When the Cu$_3$In$_2$AlO$_6$ (100) surface [#12] (slab thickness = 10.1 Å) is calculated with r2SCAN+rVV10 (remark: doubtful: it includes the strain energy of another functional's geometry), the specific surface energy is 1.54 J/m2.
When a freestanding sheet of WTeS [#12] (2 ML) is calculated with PBE+D3(BJ), the computed direct gap E$_g$,dir is 1.132 eV.
When a neutral Si vacancy (site 2 of 2) in ZrSnHf2Si4O16 [Immm] (24-atom cell) is calculated with HSE06+D3(BJ)-ATM, the computed width of the largest electronic gap close to E$_F$ is 2.953 eV, the computed E$_{gap}$ (HOMO-LUMO) is 0.673 eV, the total spin magnetic moment of the cell is 4 μB and the maximum site-projected spin moment is 1.026 μB.
When a neutral S-on-Se antisite (site 1 of 2) in a sheet of Hf3S4Se2 (27-atom cell) is calculated with MS2, the ionization energy is 6.30 eV.
We ran DFT-LDA on ScInGe$_2$O$_7$ [#5] and found that its ΔE$_f$ is -2.39 eV per atom.
We ran AM05 on Cs4IBr3 [Im-3m] and found that its volume per atom is 42.3 Å3/atom.
We ran DFT-LDA on a neutral Ga vacancy in wurtzite GaN [P63mc] (36-atom cell, Ga-rich) (remark: doubtful: it includes the strain energy of another functional's geometry) and found that its formation energy is 8.30 eV.
When N substituting for B in Ti3B2Si [P63/mmc] (25% N) is calculated with DFT (PBE), the electronic DOS in a window of about ±0.4 eV centered on the Fermi energy is 0.480 states/eV per atom.